HSE06 predicts that the Li2BaSiTe4(100) surface [I-42m] (15.0 Å thick film) has a surface energy σ of 0.28 J/m². r2SCAN gives a (100) slab of CsNa2CuS2 (cesium sodium copper sulfide) [I4/mmm] (7.4 Å thick film) (remark: doubtful: it includes the strain energy of another functional's geometry) a surface energy σ of 0.41 J/m².